Calculated properties

rhodium silicide (#62), W substituting for Si by RPBE (remark: not checked against measurements) => formation energy relative to the most stable W site in the extreme Rh-rich limit, where a native defect has zero formation energy 0.00 eV, formation energy relative to the most stable W site in the extreme Si-rich limit, where a native defect has zero formation energy 3.51 eV, formation energy relative to the most stable W site, at the midpoint of the chemical potential range 0.67 eV
Ni2Al3 (#164), W substituting for Al, the 2d Al site by GGA-PBEsol (remark: not checked against measurements) => formation energy relative to the most stable W site in the extreme Ni-rich limit, where a native defect has zero formation energy 0.84 eV, formation energy relative to the most stable W site in the extreme Al-rich limit, where a native defect has zero formation energy 1.45 eV, formation energy relative to the most stable W site, at the midpoint of the chemical potential range 1.14 eV
cobalt monosilicide (#198), W substituting for Co by GGA-PBEsol (remark: not checked against measurements) => formation energy relative to the most stable W site in the extreme Co-rich limit, where a native defect has zero formation energy 2.48 eV, formation energy relative to the most stable W site in the extreme Si-rich limit, where a native defect has zero formation energy 0.00 eV, formation energy relative to the most stable W site, at the midpoint of the chemical potential range 0.44 eV